Simulation summary

1. monoclinic BrCl2LiMg in No. 11: rVV10 electron effective mass m* 0.36 m₀
2. orthorhombic La3Ir3Ga2 intermetallic in No. 63: PBEsol (remark: without LO-TO splitting) ω_max(Γ) 200 cm-1
3. HfAg3S4 in P-43m, neutral Hf vacancy, 32-atom cell, from the pure elements: r2SCAN+SOC (remark: doubtful: it includes the strain energy of another functional's geometry) E_form 8.2 eV
4. tetragonal Ag8CdGa6InSr4 in No. 121: OFR2 density of states N(E) averaged over approximately E_F ± 0.4 eV 0.520 states/eV per atom